## rhombohedral TaFeNi2O6 (R3, #146)
r²SCAN+U and HSE06 results
elastic tensor component C11: 325 GPa
elastic tensor component C12: 149 GPa
elastic tensor component C13: 140 GPa
elastic tensor component C33: 297 GPa
elastic tensor component C44: 79.8 GPa
elastic tensor component C14: 5.5 GPa

## cubic HfOS (P2_13, #198)
r²SCAN results
elastic tensor component C11: 236 GPa
elastic tensor component C12: 109 GPa
elastic tensor component C44: 65.9 GPa

## AgInGeSe4 (I-4)
r²SCAN+rVV10 and r²SCAN results
elastic tensor component C16: 1.4 GPa

## tetragonal AlScAg2Te4 (I-4, #82)
r²SCAN+rVV10 and r²SCAN results
elastic tensor component C16: -0.1 GPa